DFT results

We ran DFT-PBEsol on Pb5Ir6Ge in R32 and found that its N(E) within ~0.4 eV of EF is 0.490 states/eV per atom, its modulus of rigidity (Hill average) is 46.77 GPa, its E_Hill is 126.9 GPa, its Γ-point frequency of the computational cell's topmost phonon branch is 211.7 cm⁻¹, its ΔE_mix vs. P63/mmc IrPb and P63/mmc IrGe is 7.543 meV per atom and its Poisson's ratio from the Hill-averaged bulk and shear moduli is 0.357. We ran hybrid DFT (HSE06) on Co2Ti2Y in Fmmm and found that its N(E) within ~0.4 eV of EF is 0.628 states/eV per atom. When FeB2 in Pmmn is calculated with DFT-PBEsol, the N(E) within ~0.4 eV of EF is 0.363 states/eV per atom. We ran DFT (r2SCAN) on P2S2Se in Immm and found that its N(E) within ~0.4 eV of EF is 0.305 states/eV per atom. We ran optB88-vdW on MnHgSSe in Cm (remark: not the ground state) and found that its N(E) within ~0.4 eV of EF is 0.092 states/eV per atom, its degree of spin polarisation around EF is 26.29 % and its highest spin magnetic moment among all atomic sites is 4.287 μ_B. When NiPdCaP2 in F222 is calculated with optB88-vdW, the N(E) within ~0.4 eV of EF is 0.490 states/eV per atom. We ran DFT (r2SCAN) on CuAuBa2As2 in Amm2 and found that its N(E) within ~0.4 eV of EF is 0.141 states/eV per atom. When BaPdZnSi in R3m is calculated with DFT (LDA), the N(E) within ~0.4 eV of EF is 0.564 states/eV per atom.